Simulation summary

a 5-layer stack of MoS2 in AbA BcB CbC AcA CbC stacking, sites lettered from the bottom, anions in capitals
functional: r²SCAN+rVV10
vertical distance between the adjacent surface atomic planes of layers 1 and 2, counted from the bottom: 3.099 Å
vertical distance between the adjacent surface atomic planes of layers 2 and 3, counted from the bottom: 3.110 Å
vertical distance between the adjacent surface atomic planes of layers 3 and 4, counted from the bottom: 3.092 Å
vertical distance between the adjacent surface atomic planes of layers 4 and 5, counted from the bottom: 3.101 Å

5-layer stack of WS2 in AbA BcB CbC BcB CbC stacking, stacking sequence read from the bottom up, capital letters denote anions
functional: LDA
remark: not checked against measurements
vertical distance between the adjacent surface atomic planes of layers 1 and 2, counted from the bottom: 2.941 Å
vertical distance between the adjacent surface atomic planes of layers 2 and 3, counted from the bottom: 2.950 Å
vertical distance between the adjacent surface atomic planes of layers 3 and 4, counted from the bottom: 2.952 Å
vertical distance between the adjacent surface atomic planes of layers 4 and 5, counted from the bottom: 2.946 Å